Calculated properties

| Formula | Space group | System | Method | Remark | Result |
|---|---|---|---|---|---|
| CuHf (001) | P4/nmm | - | RPBE | on (001), nearest to Cu | RPBE transition-state energy for O2 dissociation -0.009 eV |
| HfNi2ZnAl4 | I4/mmm | - | DFT-r2SCAN | - | bulk elastic modulus 133 GPa |
| collinsite (Ca2Mg(PO4)2·2H2O) | - | - | DFT-r2SCAN | - | shear modulus μ 52 GPa; E 131 GPa |
| trinickel boride (031) | Pnma | no spin | DFT-r2SCAN | - | surface energy γ 2.50 J/m² |
| AlSc3B | Pm-3m | - | DFT-r2SCAN | - | calculated band gap Eg 0.00 eV |
| ScLaGe | I4/mmm | - | DFT-r2SCAN | - | calculated band gap Eg 0.00 eV |
| Al4MgNa6Si13O36 | C2 | - | DFT-r2SCAN | - | formation energy -2.96 eV/atom |
| ilmenite-type calcium stannate | - | - | the study of doping limits (r2SCAN, against HSE06's band edges) | - | n-type pinning energy below the CBM 0.14 eV; p-type Fermi level limit above Ev 1.72 eV; min(n-type doping limit below CBM, p-type doping limit above VBM) 0.14 eV |
| Mo3N2 | R-3m | - | HSE06+D3 | - | cell volume per atom 10.7 Å^3/atom |
| Ti7Fe9O24 (001) | P1 | on: cation | r2SCAN+U | with the H2O split | cation-site H2O adsorption energy -1.38 eV; cation-site adsorption energy of CO relative to that of H2O 0.80 eV |
| Ga2Sr3 | C2/c | - | r2SCAN+rVV10 | - | cell volume per atom 32.0 Å^3/atom |
| NiZr2As (10-1) | P21/m | no spin | DFT-r2SCAN | - | surface energy γ 1.60 J/m² |